pair of neutral Se and Os atoms in vacuum, lowest electronic state found, head-on collision, by centre-of-mass energy
functional: scalar-relativistic PBE0
remark: not checked against measurements
closest-approach distance at 300 eV: 0.916 angstrom
closest-approach distance at 1000 eV: 0.679 angstrom
closest-approach distance at 3000 eV: 0.503 angstrom

Cu in Fm-3m, No. 225, Mn_Cu-H_i pair, 108-site supercell, 4.01 Å apart, sharing 1 host neighbour, H beside 6 Cu
functional: r²SCAN
Mn magnetic moment: 3.92 Bohr magnetons
H magnetic moment: 0.00 Bohr magnetons

OH-terminated amorphous SiO2 (4.1 OH nm⁻²), tetrakis(tert-butoxo)hafnium adsorbed on a full inhibitor layer of (dimethylamino)trimethylsilane (bound by SiMe3(NMe2) + H* → SiC3H9* + C2H7N; 2.8 per nm²), 1.45 nm² cell
functional: ωB97M-V//r2SCAN+rVV10
remark: not checked against measurements; one patch of a glass that a learned potential made; the slab has a lower form
molecular adsorption energy (negative if bound): -0.94 eV

low-density a-InGaZnO4 model with ρ = 5.24 g·cm⁻³, Zn atom (bonded to 5 O; to 4 O without the defect; 2.69 Å from the defect) at interstitial H (charge -1; as a hydroxyl; nearest metals Zn at 2.5 Å, In at 2.7 Å, Zn at 2.7 Å, Ga at 3.0 Å and Zn at 3.2 Å)
functional: HSE06 on r2SCAN geometries
remark: such values missed their lab check; a learned potential made the glass; metals trap two of the electrons, and in HSE06 such forms are almost never as stable as charge +1; includes a lasting rearrangement of the glass
QCC C_Q for Zn-67: -21.0 MHz